Simulation summary

DFT (LDA) gives Ce-substituted polar orthorhombic HfO2 (6.25% of cation sites) with plane-by-plane dopant filling of adjacent cation planes normal to the Pca2_1 c axis (stress-free conditions, Hf30Ce2O64 computational cell, concerted polarization reversal of the whole cell via the tetragonal state) (remark: not checked against measurements) a ferroelectric switching barrier of 59.2 meV per formula unit, an energy of the polarization-reversed state with respect to the starting state, for a fixed dopant arrangement of 0.0 meV per formula unit and a spontaneous polarisation along c, taken as half the switched charge of 54.1 μC/cm2.

optB88-vdW//rev-vdW-DF2 predicts that adsorbed CH2CHC on Ni/Si-terminated NiSi(111) (remark: the same calculation in rev-vdW-DF2 missed its lab check) has an E_f (vs. CH4(g), H2(g)) of 2.95 eV.

r2SCAN+rVV10 predicts that interstitial Al in α-tin monoxide (space group P4/nmm) has an aluminum Bader net charge at a total defect charge of +1 of 2.49 e.

HSE06//r2SCAN+rVV10 gives initially bare a-InGaZnO4 with 1.7 HBr adsorbed per nm² (in-plane supercell area: 1.16 nm2) (remark: a rebuilt layer, which a real surface needn't reach; one patch of a glass that a learned potential made) a change in the vacuum level from the unmodified surface, with potentials aligned deep in the slab of 0.16 eV.

DFT (r2SCAN) predicts that interfacial O in the Ir(111)/Ti-TiN(111) coincidence interface (Ti-terminated TiN) (substituting for Ir on the interface plane, one solute atom per 1.02 nm², matched at 16:13 surface cells, rotated by 13.9°, TiN strained by 0.8% and 0.8%) (remark: not checked against measurements; an idealized interface, with no sites tried inside the TiN; the solute relaxes over 1 Å off that site) has a segregation energy ΔE_seg from a bulk Ir substitutional site (negative if bound) of -2.75 eV.

ωB97X-D3(BJ) gives gaseous SiCpMe⁻ (doublet, rearranged, anion of: (cyclopentadienyl)(methyl)silicon) a Hirshfeld atomic charge of Si of -0.23 e and a Hirshfeld spin population ρ_spin(Si) of 0.78.

optB88-vdW//r2SCAN+rVV10 gives the reaction O-H* + Mo(PhEt)2 → O-Mo(PhEt)(PhEt·H)* (Mo(PhEt)2 = bis(ethylbenzene)molybdenum) at a full inhibitor layer of butylphosphonic acid (bound by BuPO3H2 + OH* → PC4H10O3* + H2O; 5.4 per nm²) on amorphous Al2O3 with 7.2 OH/nm² (1.11 nm² periodic slab model) (remark: not checked against measurements; a surface atom is drawn up, over an unknown barrier; from a constrained structure, not a true saddle; one patch of a glass that a learned potential made; the reference layer relaxed to a lower form; the slab has a lower form) an apparent barrier (transition state vs. separated reactants) of 15.74 eV and a transition-state energy difference between the inhibited and uninhibited surfaces (inhibited − uninhibited, each at its best site) of 15.71 eV.

optB88-vdW//rev-vdW-DF2 gives the reaction AlCpI2* → AlCpI* + I* on Al/Ir-terminated IrAl(110) (remark: this method puts whole depositions too far uphill) a reaction energy with each species adsorbed separately of -0.35 eV.

LAK predicts that TlAu3Rb2 (space group Pmma) (structure optimized with r2SCAN, axes chosen so that c > b > a) has a ⟨v_F⟩ of 6.77 ×10⁵ m/s.

binary-encounter-Bethe (BEB) theory on Hartree-Fock orbitals with an ωB97M-V threshold predicts that gaseous NbO(OMe)3 (name: trimethoxooxoniobium) (remark: not checked against measurements; Hartree-Fock's electronic state may differ from DFT's) has a ⟨σ_ion v⟩ for Maxwellian electrons at kT_e = 2 eV of 1.8e-16 m³/s, a ⟨σ_ion v⟩ for Maxwellian electrons at kT_e = 3 eV of 1.9e-15 m³/s, a ⟨σ_ion v⟩ for Maxwellian electrons at kT_e = 5 eV of 1.6e-14 m³/s and a ⟨σ_ion v⟩ for Maxwellian electrons at kT_e = 10 eV of 9.7e-14 m³/s.

r2SCAN with semicore states predicts that an O atom (bonded to 1 Ga and 2 Zn at 1.83 to 1.95 Å) in amorphous oxide with a metal composition of In:Ga:Zn = 1:3:2 (no defects, quench #5) (remark: such values missed their lab check; a learned potential made the glass) has a ¹⁷O C_Q of 5.27 MHz.

PBE0-D3(BJ)//ωB97X-D3(BJ) predicts that the gas-phase dissociative electron attachment e⁻ + GeMe2(CF3) → GeMe2 + CF3⁻ (remark: not checked against measurements; a structure keeps a stray imaginary mode) has a thermochemical threshold at 0 K of 0.60 eV.

LAK ΔSCF on r2SCAN geometries predicts that an O atom (of a hydroxyl; neighbours Zn at 2.02 Å (which has 4 O), In at 2.20 Å (6 O), In at 2.26 Å (6 O); H at 1.002 Å; 1.0 Å from the defect) at interstitial H (charge -1; as a hydroxyl; nearest metals Zn at 2.4 Å, Zn at 2.7 Å, In at 2.7 Å, In at 2.7 Å and In at 2.8 Å) in amorphous oxide with a metal composition of In:Ga:Zn = 1:3:6 (remark: a learned potential made the glass; metals trap two of the electrons, and in HSE06 such forms are almost never as stable as charge +1; includes a lasting rearrangement of the glass; without the cell's charged background, about 0.2 eV higher per unit of positive charge) has an O 1s core-level binding energy shift relative to the O average in the defect-free film of 0.73 eV.

r2SCAN-D4//ωB97X-D3(BJ) gives electron-impact ion-pair formation from gas-phase HNO3 yielding NO2⁺ and OH⁻ (parent molecule: nitric acid) (remark: not checked against measurements) a thermochemical threshold at 0 K of 10.06 eV.

r2SCAN on r2SCAN+rVV10 geometries gives an O atom (in Cl2HHfO; bonded to H and Hf, and to Hf of the surface; accepting an H bond from O) of the adsorbed product of the step O-HfCl3* + H2O → O-HfCl2(OH)* + HCl (earlier: HfCl4 binds at O-H and loses Cl as HCl) on amorphous HfO2 with 6.7 OH groups/nm² (areal coverage of 0.84 per square nanometer) (remark: one small patch, and a learned potential made the glass; the product may have lower forms) an O Bader charge (ground state) of -1.32 e, a QTAIM charge of O in the presence of the core hole, including the hole's charge of -0.85 e and a Bader electron gain ΔN of the adsorbate in response to core ionization (overestimates the transferred charge) of 0.22.

LDA on r2SCAN+rVV10 geometries predicts that a substrate-free Hf0.5Zr0.5O2 film 5 cation layers thick, cut parallel to the (101) plane of the tetragonal P42/nmc crystal (Miller indices referred to a 3.6 × 3.6 × 5.2 Å cell, alternating Hf and Zr planes, 6 H2O adsorbed per 45 Å² cell on each surface) (remark: not checked against measurements; some molecules are loosely bound and turn easily; sensitive to the arrangement of H) has an abs. face-to-face vacuum-level offset of 0.07 eV.

B2GP-PLYP-D3(BJ)//ωB97X-D3(BJ) predicts that the removal of one chlorine atom from an isolated Si2Cl6 molecule to leave Si(SiCl3)Cl2 (remark: not checked against measurements) has a bond dissociation energy (BDE) at 0 K of 4.53 eV.

DFT (r2SCAN) gives interstitial Cl in YAG (YAG) (remark: the guest may have taken a host atom's site; this charge state isn't settled) a chlorine Bader net charge at a total defect charge of -1 of -0.85 e.

DFT (LDA) predicts that perovskite BaTiO3 with 1 Ga for Ti and 1 Nb for Ti in 8 formula units (lowest arrangement found, stress-free, space group Cm, pseudocubic axes a ≤ b ≤ c) (remark: not checked against measurements; the cell is polar, so this may be a frozen ferroelectric's response; includes local shifts around the defects) has a point-charge polarization with formal ionic charges of 11.6 μC/cm2.

ωB97M-V without VV10//ωB97X-D3(BJ) predicts that gaseous Pd(CO)3 (name: tricarbonylpalladium) (remark: not checked against measurements) has an electronic contribution to the mean static polarizability of 11.5 Å^3.

DFT (PBEsol) gives wurtzite Al0.83Sc0.17N with Ga on 8.33% of the cation sites (stress-free, one quasi-random Al36Sc8Ga4N48 cell) an a lattice parameter of 3.191 Å and a unit-cell edge c of 5.024 Å.

ωB97M(2) with measured sublimation enthalpies gives the reaction Mo(acac)3(g) + 9/2 O2(g) → Mo(s) + 15 CO(g) + 21/2 H2(g) (acac: acetylacetonate) (remark: the same calculation in ωB97M-V missed its lab check) a reaction enthalpy at 298 K of -4.17 eV.

CCSD(T)//ωB97X-D3(BJ) gives the gas-phase dissociative ionization e⁻ + GaMe2(OH2) → GaMe2 + H2O⁺ + 2 e⁻ (remark: not checked against measurements) a thermochemical threshold at 0 K of 12.84 eV.

r2SCAN+rVV10 predicts that a free-standing (110) slab of nonpolar orthorhombic (Pbcn) ZrO2 with 4 cation layers (3 adsorbed H2O per face per 39 Å² surface unit cell, indices based on a 5.0 × 5.6 × 5.2 Å unit cell) (remark: not checked against measurements; the Pbcn crystal isn't quite a minimum; it may have no barrier to the lower form; only metastable) has a ⟨M–O⟩ bond length of 3-coordinated surface O atoms of 2.13 Å, an average Bader charge on surface O atoms bonded to 3 cations of -1.33 e, a ⟨M–O⟩ bond length of 4-coordinated surface O atoms of 2.20 Å, an average Bader charge on surface O atoms bonded to 4 cations of -1.36 e, a ⟨M–OH⟩ bond length for surface OH on 1 metal center of 2.01 Å and an average Bader charge on surface OH species coordinated to 1 metal atom of -0.67 e.

transition-state theory on r2SCAN+rVV10 gives benzoic acid adsorbed on amorphous Si3N4 with 4.3×10¹⁴ cm⁻² NH2 and 4.3×10¹⁴ cm⁻² NH (cell footprint 1.16 nm², gas pressure set to 10 Pa) (remark: not checked against measurements; one patch of a glass that a learned potential made; the slab has a lower form) a log₁₀ of the equilibrium fractional surface coverage of the undissociated molecule at 250 °C, reactions excluded of -3.1.

DFT (r2SCAN) gives an O atom (bonded to 1 In and 2 Ga; 2.11 Å from the defect) at interstitial H (charge +1; as a hydroxyl; nearest metals Ga at 2.4 Å, Zn at 2.7 Å, In at 2.7 Å, Ga at 2.8 Å and In at 3.0 Å) in amorphous oxide with a metal composition of In:Ga:Zn = 1:2:1 (remark: such values missed their lab check; a learned potential made the glass) a ¹⁷O C_Q of 4.59 MHz and a η_Q of 0.20.

DFT (LDA) gives tetragonal (P42/nmc) HfO2 doped with Sn on 3.12% of the cation sites, plus uncompensated vacancies on 3.12% of the O sites (relaxed lattice parameters and positions (zero stress), one Hf31SnO62 SQS, no configurational averaging) (remark: not checked against measurements) a short lattice constant of the pseudocubic cell of 5.008 Å, a pseudocubic lattice parameter b_pc, with a_pc ≤ b_pc ≤ c_pc of 5.010 Å and a longest cell edge in the pseudocubic setting of 5.106 Å.

HSE06 on r2SCAN+rVV10 geometries gives polar orthorhombic (Pca21) Hf0.5Zr0.5O2 with Ce on 18.8% of the cation sites (mechanically free, single SQS configuration Hf13Zr13Ce6O64, uniform polarization flip, spacer layers turn polar and polar layers turn into spacers) (remark: not checked against measurements) a ferroelectric switching barrier of 25.8 meV per formula unit.

harmonic transition-state theory on RPBE//rev-vdW-DF2 predicts that the reaction SiCl2I2* → SiCl2I* + I* on Ru/Si-terminated CsCl-type RuSi(110) (remark: it probably has a faster way to split) has a log10 of the reverse rate constant in s⁻¹ at 300 °C, per site at unit coverages of -2.6 and a log₁₀ of the surface reaction probability per collision from the gas phase at 300 °C of -7.7.

ωB97M-V without VV10//ωB97X-D3(BJ) gives gaseous SbMe2 (name: dimethylantimony) a permanent dipole moment (PDM) of 0.74 D.

DFT (r2SCAN) gives missing O atom near the interface of amorphous Al2O3 with amorphous In3GaZn2O8 (0.4 Å into the amorphous Al2O3 from interface 1, total charge +1, reaction: H in the O vacancy → the vacancy + H on a nearby anion) (remark: one path at one site in one model; only H's modes are counted; not checked against measurements) a ZPE(TS) − ZPE(initial state), H isotope of -0.046 eV, a ZPE correction to the forward barrier (D) of -0.033 eV, a zero-point vibrational energy correction to the reverse activation barrier, ordinary hydrogen (¹H) of -0.166 eV, a ZPVE correction to the reverse reaction barrier with D of -0.117 eV, a ZPE(final state) − ZPE(initial state), H isotope of 0.120 eV and a ZPE correction to the reaction energy (D) of 0.085 eV.

r2SCAN+rVV10 predicts that one Bi atom on free-standing pristine monolayer 1T-PtSe2 (where it lands) (remark: this method missed its lab check) has a vertical distance from the sheet midplane of 2.55 Å.